{"formula": "Li3La3InSi2", "sg": "P-62m, hexagonal", "xc": "r2SCAN", "interband ε2 (3 eV)": 11, "interband ε2 (5 eV)": 4.2}
{"formula": "K2Pb(CO3)2", "sg": "R-3m, rhombohedral", "xc": "r²SCAN shifted to the HSE06 gap + SOC", "refractive index at long wavelengths": 1.74, "electronic permittivity": 3.03, "refractive index at 589 nm": 1.78, "birefringence at long wavelengths": 0.153, "birefringence at 589 nm": 0.175, "Abbe number": 26}
{"formula": "Hg5TeSe4", "sg": "P3m1, trigonal", "xc": "HSE06", "calculated band gap with spin-orbit coupling [eV]": 0.00}
{"formula": "KInGe2Cl8", "sg": "P-1, triclinic", "xc": "r²SCAN+rVV10", "mean Bader charge (K) [e]": 0.88, "mean Bader charge (In) [e]": 1.73, "mean Bader charge (Ge) [e]": 1.18, "mean Bader charge (Cl) [e]": -0.62}
{"formula": "tin disulfide", "sg": "R-3m, rhombohedral", "xc": "r²SCAN+rVV10", "remark": "elastically unstable", "density [g/cm³]": 3.93, "lab value": "SnS2 (α): density = 4.5 g/cm³"}
{"formula": "Hf2VPtN", "sg": "P4/mmm, tetragonal", "xc": "r2SCAN", "mean Bader charge (Hf) [e]": 1.77, "mean Bader charge (V) [e]": 0.99, "mean Bader charge (Pt) [e]": -2.51, "mean Bader charge (N) [e]": -2.02}
{"formula": "Ca3Pd", "sg": "Cmcm, orthorhombic", "xc": "r2SCAN", "remark": "metallic, and in good metals electrons carry most of the heat", "bulk over shear modulus": 1.97, "longitudinal sound speed [km/s]": 3.85, "transverse sound speed [km/s]": 2.12, "mean sound speed [km/s]": 2.36, "Debye temperature [K]": 222, "minimum lattice thermal conductivity [W/(m K)]": 0.45}
{"formula": "Sr2CuSn6", "sg": "Amm2, orthorhombic", "case": "Mössbauer hyperfine parameters of 119Sn", "xc": "r2SCAN", "mean isomer shift against CaSnO3 or SnO2 [mm/s]": 2.19}
{"formula": "LaAgSbH", "sg": "P4/nmm, tetragonal", "xc": "HSE06", "calculated band gap [eV]": 0.00}
{"formula": "CaYPd6", "sg": "P-6m2, hexagonal", "xc": "r2SCAN", "volume [Å³/atom]": 17.3}
{"formula": "Eu3ZnNb2O9", "sg": "P-3m1, trigonal", "xc": "r2SCAN", "site moments (Nb) [μB]": 0.06}
{"formula": "Ir2AgB2", "sg": "I4/mmm, tetragonal", "xc": "r2SCAN", "absorption of a small sphere in water (400 to 700 nm) [μm²/μm³]": 12, "absorption of a small sphere in water (700 to 1350 nm) [μm²/μm³]": 4.4}
{"formula": "Ba2OSe", "sg": "Cmc21, orthorhombic", "xc": "HSE06", "calculated band gap [eV]": 2.98}
{"formula": "SrBi7Ti6O24", "sg": "P1, triclinic", "xc": "r2SCAN", "other spins edge below the valence band top [eV]": 0.08, "other spins edge above the conduction band bottom [eV]": 2.45}
{"formula": "NiRhB", "sg": "Fdd2, orthorhombic", "xc": "r2SCAN", "states at the Fermi level per eV per atom of its element (Ni 3d)": 0.82, "states at the Fermi level per eV per atom of its element (Rh 4d)": 0.49, "states at the Fermi level per eV per atom of its element (B 2p)": 0.085}
{"formula": "Ag5Cu3(PO4)4", "sg": "C2/c", "xc": "HSE06", "calculated band gap [eV]": 0.68}